DFT results

- hexagonal MgS (magnesium sulfide) (P63mc), started as P63mc: r²SCAN lattice parameter a 4.000 Å, unit cell dimension c 52.15 Å, D_calc 2.073 g/cc, ⟨d_NN⟩ 2.447 Å, d_min(Mg–any atom) 2.443 Å [experiment: MgS (cubic, Fm-3m): density 2.68 g/cm³ (theoretical density)]
- trigonal B6NP4As (P3m1): TPSS (remark: doubtful: it includes the strain energy of another functional's geometry) ΔE_f -0.18 eV per atom
- triclinic C28H26Pb2 (P-1): SevenNet-0+D3(BJ) (machine-learned potential) ΔE_f 0.08 eV per atom
- rhombohedral Fe-Mn-Ni compound FeMn3Ni3 (R3m), +0.8% uniaxial strain along [0001]: GGA-PBEsol cell volume per atom 10.3 Å³/atom
- trigonal SrZrTeO6 (P312): MACE-MPA-0 (machine-learned potential) lowest zone-centre optic mode frequency (negative when imaginary) 93.19 cm-1
- orthorhombic lanthanum cobalt germanide (LaCoGe2) (Cmcm): PET-OMat-S (machine-learned potential) cell volume per atom 19.5 Å³/atom
- monoclinic ordered Ta2In0.5Ga0.5 (C2/m): r²SCAN cell volume per atom 18.1 Å³/atom
- orthorhombic ordered Zr0.5Ti2.5S4 (Cmmm), +3% uniaxial strain along [001]: r²SCAN maximum first-shell Ti–neighbour separation r_max 2.515 Å, average transverse strain -0.813 %
- tetragonal Y-Fe-Al compound YFe2Al2 (I4/mmm), spins ferromagnetic: HSE (remark: doubtful: the cell isn't fully relaxed) net magnetization 1.00 μB per atom
- tetragonal Al-Mo compound AlMo8 (I4/mmm): r²SCAN elastic stiffness coefficient c33 454.3 GPa, elastic stiffness coefficient c44 102.8 GPa, ν_H 0.302, longitudinal acoustic velocity (polycrystalline average) 6.489 km/s, polycrystalline transverse sound velocity 3.458 km/s, elastic Debye temperature θ_D 461.2 K
- tetragonal Lu-Sc-Al compound Lu4ScAl5 (P4/mmm): GGA-PBEsol cell volume per atom 20.5 Å³/atom
- monoclinic tin mercury sulfide (SnHg5S6) (P2/m): r²SCAN Hg-site bond length averaged over the 6 nearest neighbours 2.792 Å
- tetragonal Co-Ag-Ni compound Co2Ag2Ni (I4mm): PET-OMat-S (machine-learned potential) cell volume per atom 13.6 Å³/atom
- cubic Zr-Ru-Co-Ga compound ZrRuCoGa (F-43m): GGA-PBEsol bulk modulus B 201 GPa
- rhombohedral magnesium nickel gallium oxide (Mg2NiGaO6) (R3), -0.5% biaxial strain in the (0001) plane: vdW-DF2 net magnetization 0.10 μB per atom
- cubic Ni-Cu compound NiCu (Pm-3m): mBEEF cell volume per atom 10.9 Å³/atom